| formula | symmetry | system | functional | remark | result |
|---|---|---|---|---|---|
| monoclinic diarsenic triselenide | - | Ca$_{\mathrm{As}}$ defect, Wyckoff site 4e with 3 Se neighbors at an average distance of 2.42 Å, under the growth conditions most favorable to the defect, Δμ_Ca = -4.65 eV and Δμ_As = -0.34 eV relative to the elemental phases | r2SCAN+rVV10 with HSE06 band edges | not checked against measurements | formation energy at the VBM for charge state +3 0.63 eV; formation energy at the VBM for charge state +1 0.74 eV; formation energy at the VBM for charge state -1 2.25 eV; ΔH$_f$ (E$_F$ = E$_{VBM}$ + E$_g$/2) 1.26 eV |
| amorphous In-Ga-Zn oxide (In:Ga:Zn = 2:3:1) | - | O atom (bonded to 2 Ga and 2 Zn; to 1 Ga and 2 Zn without the defect; 1.78 Å from the defect) at an O vacancy (charge +2; the missing O was bonded to 1 In, 2 Ga and 1 Zn; nearest metals In at 2.0 Å, Ga at 2.0 Å, Zn at 2.2 Å, Ga at 2.4 Å and Ga at 3.4 Å) | DFT-r2SCAN | not checked against measurements; a learned potential made the glass; includes a lasting rearrangement of the glass; without the cell's charged background, about 0.2 eV higher per unit of positive charge; with the core hole its sign may differ | initial-state O 1s core-level shift (CLS) from the mean O binding energy in the defect-free film 0.22 eV; defect-induced initial-state shift in the O 1s binding energy of the same atom 0.67 eV |
| Ru2Al3 | I4/mmm | Cu on Al's site, the lowest of the inequivalent sites | optB86b-vdW on r2SCAN geometries | not checked against measurements | solution energy of Cu relative to bulk Cu and bulk Al 1.64 eV |
| transformation of H$_2$O$_2$ plus Ge(OH)(SiH$_3$)$_3$ into H$_2$O plus Ge(OOH)(SiH$_3$)$_3$ under aqueous conditions | - | solutes in molecular (undissociated) form, 1 M in pure water, implicit solvation only | r2SCAN-D4/SMD//B3LYP-D4 | checked against only a few measurements | ΔG$_{rxn}$ at 25 °C 1.1 kJ/mol |
| gallium monoarsenide (GaAs) | #216 | Sn_Ga at the Ga core of the 90° Shockley partial dislocation, Burgers vector 1/6⟨112⟩, line along ⟨110⟩, glide plane (111), core structure: glide set, with the double-period reconstruction, one defect per 16.0 Å of line | HSE06 on r2SCAN geometries | the same calculation in r2SCAN missed its lab check in Si; includes the potential of a charged line, which depends on the cell | segregation energy to the dislocation for charge state +1, sign chosen so that positive means attraction 0.81 eV |
| Si segregant at the Σ11 (332)[1$\bar{1}$0] STGB in fcc Cu | - | one solute per 1.20 nm² of GB, occupying the Cu site that is most compressed | DFT-r2SCAN | this method missed its lab check | ΔE$_{seg}$ (bulk Cu substitutional reference, negative = exothermic segregation) 0.04 eV |
| interfacial In in the Ru(0001)/β-Si$_3$N$_4$(0001) coincidence-lattice supercell | - | interfacial solute density of one atom per 1.58 nm², 25:3 surface cells in coincidence at 30°, Si$_3$N$_4$ side strained by 2.6% and 2.6% | DFT-r2SCAN | this method missed its lab check; an idealized interface, with no sites tried inside the Si3N4; may not be fully relaxed; the fracture surfaces are metastable | Rice-Wang change in work of separation per solute atom, solute on the Ru fracture surface (negative if embrittling) -1.08 eV; change in ideal work of separation per area, solute remaining on the Ru surface -0.11 J/m^2 |
| the reaction Ir(CH2CHCHCH2)(Cp)* → Ir(CH2CHCCH2)(Cp)* + H* on Ir(211) precovered with 7.7 NH per nm² | - | 1.82 nm² cell | harmonic transition-state theory on rev-vdW-DF2 | this method missed its lab check on clean surfaces' barriers; the barrier may be too high, as the path starts above the reactants' lowest state; any barrier to entering the layer is left out; may be too fast, as any rise to the separated fragments isn't counted | log₁₀ of the reaction probability per gas-surface collision at 300 °C, without blocking by the layer 0.0 |
| aqueous cleavage, by acid hydrolysis with H$_3$O⁺, of the Hf-O bond of HfF$_3$-OSi(OH)$_3$ in a cluster model of hafnium silicate | - | hydrolytic pathway, 1 M etchant, 3 added explicit waters | PBE0-D3(BJ)/SMD//B3LYP-D4 | this method missed its lab check; includes the metal's uptake of water; the metal may hold too few waters; forms with a further bridge, which can be much lower, were left out | Gibbs free energy of activation for Hf–O bond cleavage at 25 °C relative to the separated reactants -13.3 kJ/mol |
| dehydrated amorphous SiO$_2$ with strained, exposed Si sites and 1.4 free OH/nm² | - | F atom (in C5HF6O2; bonded to C; one of 6 alike) of reacted hexafluoroacetylacetone (enol) (split into C5HF6O2 (on Si) and H (on O)), areal coverage of 0.69 per square nanometer | HSE06 ΔSCF on r2SCAN+rVV10 geometries | not checked against measurements; one small patch, and a learned potential made the glass; the surface is metastable, as it has a lower form; other products may be lower | core-level F 1s binding-energy shift relative to F bonded to C in gaseous Hhfac, a mean over 6 such atoms -0.65 eV |
| the intermediate in the aqueous cleavage of the W-O bond of WO2(OH)-OWO2OH (a cluster model of WO3) by HO2⁻ (keeping its O-O bond) | - | 3 further explicit waters, etchant at 1 mol/L, a path on which the metal first binds the new group; at this point: with the bond whole and a new group other than water on the metal | B3LYP-D4/C-PCM | - | W(central)–O(leaving) bond length 1.935 Å |
| B-doped anatase TiO$_2$ (3 B substituting for Ti and 1 interstitial B per 12 formula units) | - | lowest-energy configuration found, zero stress, space group P1, axes of the ideal anatase cell with a ≤ b | PBEsol on r2SCAN+rVV10 geometries | not checked against measurements | ⟨Z*$_{aa}$⟩ of Ti 5.76 e; mean Ti BEC along b 5.52 e; mean Born effective charge Z*$_{cc}$ of Ti 5.05 e; ⟨Z*$_{aa}$⟩ of B 3.30 e; mean B BEC along b 2.87 e; mean Born effective charge Z*$_{cc}$ of B 2.27 e |
| an extra Ni atom in amorphous SiOₓ with x = 1.75 | - | charge +2, Fermi level at mid-gap, mean over cells' lowest sites | HSE06 on r2SCAN geometries | not checked against measurements; the glass is a bond-switching model | incorporation energy relative to an isolated Ni atom 1.04 eV |
| hydroxylated α-Al2O3(0001), with 15.3 bridging OH per nm² | - | surface O atom (bonded to H and 2 Al, and to Fe of the adsorbate; donating 2 H bonds to O; 0.1 Å above the adsorbate-free surface's top heavy atom) beside the adsorbed product of the step Fe(CO)5 → Fe(CO)4* + CO, coverage 0.73 per nm² | r2SCAN on r2SCAN+rVV10 geometries | the product may have lower forms | net Bader charge of the oxygen atom in the ground state -1.45 e |
| aluminium nitride (AlN) | #216 | antimony replacing nitrogen at the intrinsic stacking fault on the (111) plane, in the q = 0 charge state | r2SCAN (VASP) | - | relaxation volume far from the fault 25.0 Å3 |
| added Pd atom in a-Ru$_{46}$W$_{28}$N$_{26}$ | - | initially placed in the largest voids and relaxed, averaged over sites | DFT-r2SCAN | a learned potential made the glass | net atomic charge of Pd at its resting site from Bader analysis -0.17 e; Bader atomic volume of Pd in the relaxed resting position 16.2 Å3; on-site magnetic moment of palladium in its relaxed configuration 0 Bohr magnetons; nearest-neighbour distance from Pd at its equilibrium position 2.26 Å |
| Te-substituted AlSb (F-43m, Sb-site dopant fraction 6.25%, dopant concentration 1.1×10²¹ cm⁻³) | - | periodic dopant array, charge state q = 0, cell fixed to the undoped r2SCAN+rVV10 lattice, no SOC | DFT-r2SCAN | not checked against measurements | rms electron–impurity matrix element times supercell volume at momentum transfer 1.02 Å⁻¹, 0.02 eV from the band edge 49 eV Å³ |
| NH$_2$/H-terminated Si(100)-(2×1) (one of each per dimer, all NH$_2$ on the same side of the dimer row) | - | Ga atom (bonded to 3 C, and to N of the surface) of intact adsorbed GaMe3, areal coverage of 0.85 per square nanometer | PBEsol ΔSCF on r2SCAN+rVV10 geometries | its lab check passed, but had no case like this; its calibration, in a metal, may not carry over | BE(Ga 2p3/2) relative to E$_{vac}$ of the surface prior to adsorption (single-line experimental calibration) 1120.10 eV |
| monoclinic ZrO2 | P21/c | Ga on Zr's site next to N on O's site, charge +3, spin 1/2, on the O site with 3 Zr at a mean 2.09 Å, about C1 symmetry | DD-PBE0 on HSE06 geometries | - | combined contribution of all gallium atoms to the net spin magnetisation 0.02 electrons; combined contribution of all nitrogen atoms to the net spin magnetisation 0.53 electrons; combined contribution of all oxygen atoms to the net spin magnetisation 0.42 electrons; combined contribution of all zirconium atoms to the net spin magnetisation 0.04 electrons |
| wurtzite GaN | P63mc | Nb on Ga's site, charge 0, spin 1, about C3v symmetry, nucleus: Ga with 4 N at 1.93 to 1.95 Å, 3.24 Å from the atom with the most spin, mean of 6 alike | DFT-HSE06 | - | ⁶⁹Ga nuclear quadrupole coupling eQV_zz/h -4.21 MHz; electric field gradient asymmetry parameter 0.67; Voronoi spin population of the atom 0.012 electrons; local s-channel spin population (PAW-sphere projection) 0.005 electrons; local p-channel spin population (PAW-sphere projection) 0.006 electrons; N$_d$↑ − N$_d$↓ in the atom's PAW sphere 0.001 electrons |
| monoclinic hafnium(IV) oxide | - | Br$_{\mathrm{O}}$ defect, charge 0, spin 1/2, on the O site with 3 Hf at a mean 2.08 Å, about C1 symmetry, nucleus: O with 4 Hf at 2.12 to 2.21 Å, 2.12 Å from the atom with the most spin | DFT-HSE06 | - | ¹⁷O A$_{iso}$ 0.19 MHz; ¹⁷O dipolar hyperfine coupling T (A∥ = a$_{iso}$ + 2T) -3.04 MHz; quadrupolar coupling constant χ of oxygen-17 -1.06 MHz; electric field gradient asymmetry parameter 0.80; Voronoi spin population of the atom 0.042 electrons; local p-channel spin population (PAW-sphere projection) 0.004 electrons |
| otherwise H-saturated 4H-SiC(0001) | - | reaction H(g) + CH3* → CH2* + H2(g) (abstraction by a radical) at a surface Si atom, with an H-terminated Si neighbour, 0.98 nm² supercell | r2SCAN+rVV10 | not checked against measurements | adsorption energy of the reactant before it reacts (negative values mean binding) -0.08 eV; reaction energy from separated reactants to adsorbed products, before desorption -0.25 eV; E$_{des}$ of the gaseous product 0.03 eV |
| adsorbate-free monoclinic WO$_3$(001) surface | - | ordered monolayer of the phosphonic acid C11H26NO3P (R-PO(OH)2 → RPO3H* + H*, R = 11-aminoundecyl, H* on a surface anion), packing density 1.84 molecules/nm², 1 per supercell | rev-vdW-DF2 | this kind of calculation missed its lab check; such tilts were far too large; protons moved, so the layer isn't quite the equation's product | inclination of the molecular tails to the surface normal 70 degrees |
| Mo(110), with half a layer of O in threefold hollows (2×1) | - | Cl atom (bonded to W; Cl-W 2.29 Å) of intact adsorbed WCl5, coverage 0.89 per nm² | PBEsol ΔSCF on r2SCAN+rVV10 geometries | its lab check passed, but had no case like this; partly dissociated, with a bond stretched by over 18%; at best metastable, as a reacted form is lower | Cl 2p3/2 binding energy (referenced to the Fermi level, calibrated to one measured line) 198.06 eV |
| zircon (ZrSiO$_4$) | - | P$_{\mathrm{Si}}$ defect, spin state with total moment 1 μB for defect charge -2 and 0 μB for defect charge -3, metastable form of the defect at charge -2 | HISS | it has rearranged away from the named sites; one charge is never the lowest (negative U); such barriers missed their lab check, and real ones can be far lower | classical electron capture barrier at charge -2 from the configuration coordinate diagram 0.00 eV; Marcus-theory energy barrier to electron capture, initial charge -2 0.00 eV; ΔE$_b$ for h⁺ capture (Marcus), initial charge state -3 2.40 eV |
| the aqueous reaction H2O + Ga(OH)2(NHGaF2(H2O))(H2O) → Ga(OH)2(NH2)(H2O) + GaF2(OH)(H2O) | - | undissociated molecules at 1 mol/L in pure water, no explicit solvent | ωB97M-V/C-PCM//B3LYP-D4 | checked against only a few measurements | ΔG$_{rxn}$ at 25 °C 2.5 kJ/mol |
| scission of surface-bound CCCHCO into surface-bound CHCC and CO on Rh(100) | - | - | RPBE//rev-vdW-DF2 | not checked against measurements | energy change of the surface reaction, each species adsorbed on its own -0.41 eV |
| gallium(III) antimonide (GaSb) | #216 | Ga PKA, 11.9 eV PKA bonded to 4 Sb, 144-atom supercell, 0 K, recoil along [1 1 0.17], 28° from the direction to a bonded neighbor, impact parameter 0.5 Å relative to the Ga atom 4.3 Å ahead, single trajectory | r2SCAN molecular dynamics | - | kinetic energy of the primary knock-on atom at 6.95 fs 11.16 eV; kinetic energy of the primary knock-on atom at 8.97 fs 10.62 eV; kinetic energy of the primary knock-on atom at 13.2 fs 8.97 eV; kinetic energy of the primary knock-on atom at 17.86 fs 6.72 eV; kinetic energy of the primary knock-on atom at 26.37 fs 4.62 eV; kinetic energy of the primary knock-on atom at 38.72 fs 5.05 eV |
| gaseous Si(NH2)2 | - | name: diamidosilicon | binary-encounter-Bethe (BEB) theory on G0W0 levels//ωB97X-D3(BJ) | this method missed its lab check | σ$_{max}$ (total electron-impact ionization) 9.29 Å² |
| bare rutile GeO2(110) | - | ordered monolayer of the carboxylic acid C7H6O2 (R-COOH → RCOO* + H*, R = phenyl, H* on a surface anion), 4.2 molecules per nm², 3 per cell | rev-vdW-DF2 | this kind of calculation missed its lab check; sensitive to the slab's thickness; such changes were mostly too negative | work function change upon coating (vacuum level shift, no band bending) -2.81 eV |
| reaction TiCpCl3* → TiCpCl2* + Cl* on Si-terminated C54-TiSi2(111) precovered with 17.6 Ti per nm² | - | surface cell area 1.36 nm² | harmonic transition-state theory on r2SCAN+rVV10//rev-vdW-DF2 | the same calculation in rev-vdW-DF2 missed its lab check on clean surfaces' barriers; may be too fast, as any rise to the separated fragments isn't counted | log10 γ at 300 °C, γ = reaction probability per gas-surface collision 0.0 |
| wurtzite zinc monoxide | #186 | Na$_{\mathrm{Zn}}$-Si$_{\mathrm{Zn}}$ complex, charge +1, C1 symmetry, local vibrational mode: the highest of 4, mainly a stretch of O-Si | RPBE at r2SCAN's lattice | its lab check passed, but had no case like this | harmonic frequency ω 895 cm⁻¹ |